{"compound": "KMn4GaSe2", "space_group": "P4/mmm", "method": "r2SCAN", "G [GPa]": 18, "tensile modulus [GPa]": 46}